SnPbSSe in Pmm2, No. 25, -0.75% biaxial strain in the (001) plane / PBE / length of lattice vector a 4.213 Å / unit-cell edge length b 5.976 Å / cell parameter along the c axis 4.429 Å / density 6.506 g/cm^3 / mean distance to the closest neighbouring atom 2.874 Å / shortest S nearest-neighbour distance 2.748 Å
Al2ScYN4 in Cmmm, No. 65 / PBE / calculated VBM–CBM gap 0.84 eV